First-principles data

crystal; space group; system; method; transition level above valence band (0/-1) [eV]; transition level below conduction band (0/-1) [eV]
boron nitride; F-43m; Mn incorporated on the B sublattice (Mn(B)), N↑ − N↓ equivalent to 4 μB at q = 0 and 5 μB at q = -1; HSE06; 2.87; 2.92